Within DFT-PBEsol, MoCrNi (space group #74) is found to have a ΔE$_{f}$ of 0.03 eV/atom.
Within DFT-HSE06, La$_{2}$Se$_{3}$ (lanthanum sesquiselenide) (space group #11) is found to have an absorption edge at α = 10 μm⁻¹ of 2.803 eV, a 589 nm reflectivity of 27.39 %, a real refractive index (589 nm) of 3.191, a k (589 nm) of 0.123, a real refractive index (193 nm) of 2.096 and a k (193 nm) of 2.218.